Calculated properties

Within transition-state theory on r2SCAN+rVV10, the reaction O-H* + RuCp2 → O-Ru(C5H5)* + CpH (RuCp2 = bis(cyclopentadienyl)ruthenium) at a full inhibitor layer of bis(dimethylamino)dimethylsilane (bound by SiMe2(NMe2)2 + H* → SiC4H12N* + C2H7N; 2.1 per nm²), less one molecule per cell, on amorphous SiO2 with 4.1×10¹⁴ OH/cm² (10 Pa gas pressure, 1.45 nm² cell) (remark: not checked against measurements; one patch of a glass that a learned potential made; the reference layer relaxed to a lower form; the slab has a lower form; with estimated vibrations) is found to have a log10(net TOF / s⁻¹) at 150 °C, without competing reactions of -20.6, a log10(net TOF / s⁻¹) at 250 °C, without competing reactions of -16.8 and a log10(net TOF / s⁻¹) at 350 °C, without competing reactions of -14.2.